DFT results

LaIrO3 (Cmcm) by r2SCAN => ρ_calc 10.05 g/cm3, cohesion energy 6.12 eV atom⁻¹
Ca2YTe3 (P4/nmm) by PBEsol with the coupling to phonons => linear specific heat coefficient 4.32 mJ/(mol K²)
Li2CuVS4 (P222), temperature: 300 by r2SCAN => κ_L along the highest-κ direction at 300 K (r2SCAN, BTE) 10.96 W/(m K), isotopically pure average lattice thermal conductivity at 300 K (r2SCAN, BTE) 4.92 W/(m K), four-phonon contribution to the total scattering rate of heat-carrying phonons at 300 K (BTE, r2SCAN) 23.4 %, Λ at κ_cum/κ_L = 0.5 (r2SCAN phonon BTE, 300 K) 29.0 nm, lattice thermal conductivity κ_a at 300 K from r2SCAN BTE calculations 2.07 W/(m K), b-axis κ_l at T = 300 K obtained by solving the BTE with the r²SCAN functional 1.64 W/(m K)
MnCo3 (P63/mmc), (20-21) facet by r2SCAN => γ_surf 1.0 J m⁻²